| formula | space group | case | method | mean outward shift of the defect site's first shell of neighbours [Å] | largest shift of a host atom [Å] |
|---|---|---|---|---|---|
| CsNa$_2$Bi | #164 | neutral V$_{Bi}$, 32-atom cell | DFT (r2SCAN) | 0.080 | 0.332 |
| FeCoGaSi | #216 | neutral V$_{Ga}$, 32-atom cell | DFT (r2SCAN) | -0.006 | 0.072 |
| TiCu$_3$Al$_2$ | #194 | neutral V$_{Al}$, 48-atom cell | DFT (r2SCAN) | -0.304 | 2.088 |
| Sc$_4$SiSe$_3$ | #139 | neutral V$_{Si}$, 32-atom cell | DFT (r2SCAN) | 0.147 | 0.203 |
| NaAuO$_2$ (sodium aurate) | #11 | neutral V$_{Au}$, 32-atom cell | DFT-PBEsol | 0.184 | 0.333 |
| Ca$_3$Cu$_8$Ga$_3$ | #2 | neutral Cu$_{Ca}$ (15-fold site), 28-atom cell | DFT-PBEsol | -0.132 | 0.908 |
| Na$_5$NpO$_6$ | #12 | neutral V$_{Na}$ (site 2 of 3), 36-atom cell | DFT-PBEsol | 0.116 | 0.187 |
| Ti$_3$Se$_5$ | #2 | neutral V$_{Ti}$ (site 3 of 4), 32-atom cell | DFT (r2SCAN) | -0.008 | 0.237 |
| RaCdSbF | P4/nmm | neutral Ra-on-Cd antisite, 32-atom cell | DFT (r2SCAN) | 0.193 | 0.264 |
| Ti$_3$WGeSi$_7$ | #3 | neutral V$_{Si}$ (site 6 of 7), 36-atom cell | DFT (r2SCAN) | -0.032 | 0.211 |
| Nb3SnS6 | P6322 | neutral S-on-Sn antisite, 40-atom cell | DFT (r2SCAN) | 0.102 | 0.363 |
| In$_8$PAs$_7$ | #6 | neutral V$_{As}$ (site 5 of 7), 32-atom cell | DFT (r2SCAN) | -0.176 | 0.609 |